With r²SCAN, we obtain for a neutral Al vacancy (next to 4 Al, 9 Co and 1 Cu) in Co3CuAl2 (P4mm) (24-atom cell) a D(E) averaged from about 0.4 eV below to about 0.4 eV above EF of 0.701 states/eV per atom, an electron spin polarization in an energy window around EF of -53.65 %, a net magnetic moment of the simulation cell (spin only) of 17.22 μB and a maximum atom-resolved spin moment of 1.706 μB. Calculations on the Hf_i[0] defect in Hf5Zn (P4/mmm) (24-atom simulation cell) with PBEsol yield a D(E) averaged from about 0.4 eV below to about 0.4 eV above EF of 1.077 states/eV per atom. With r²SCAN, we obtain for the Cr_Nb defect in rock salt niobium(IV) carbide (1 in every 16 substituted) a D(E) averaged from about 0.4 eV below to about 0.4 eV above EF of 0.369 states/eV per atom, an electron spin polarization in an energy window around EF of 4.71 % and a maximum atom-resolved spin moment of 2.333 μB. With vdW-DF3-opt2, we obtain for Sc2RhGeSi (C2/m) a D(E) averaged from about 0.4 eV below to about 0.4 eV above EF of 0.585 states/eV per atom.